Calculated properties

Task: estimate the r2SCAN result for cubic TaCoRhZn (space group F$\bar{4}$3m).
Answer: DOS at E$_{F}$ with SOC 0.33 per eV per atom and cohesive energy including spin-orbit coupling 5.13 eV atom⁻¹

Q: What does r2SCAN give for hexagonal V$_{2}$FePt$_{6}$ (space group P$\bar{6}$2m)?
A: The DOS at E$_{F}$ with SOC is 0.66 per eV per atom and the cohesive energy including spin-orbit coupling is 5.39 eV atom⁻¹.

Task: estimate the r2SCAN result for orthorhombic Co$_{2}$PdPt (space group Cmmm).
Answer: DOS at E$_{F}$ with SOC 0.76 per eV per atom

Task: estimate the r2SCAN result for hexagonal Mg$_{3}$RhIr$_{2}$Sn$_{3}$ (space group P$\bar{6}$2m).
Answer: DOS at E$_{F}$ with SOC 0.41 per eV per atom

Task: estimate the r2SCAN result for Rh2PtGe (space group Cmcm).
Answer: DOS at E$_{F}$ with SOC 0.91 per eV per atom

Q: What does r2SCAN give for monoclinic Hf$_{2}$Pd$_{2}$Ga$_{3}$ (space group C2/m)?
A: The DOS at E$_{F}$ with SOC is 0.33 per eV per atom.

Q: What does r2SCAN give for MnPd2Au3 (space group Fddd)?
A: The DOS at E$_{F}$ with SOC is 0.32 per eV per atom.

Task: estimate the r2SCAN result for monoclinic HfZr$_{2}$Ni$_{4}$As$_{4}$ (space group Pm).
Answer: DOS at E$_{F}$ with SOC 0.18 per eV per atom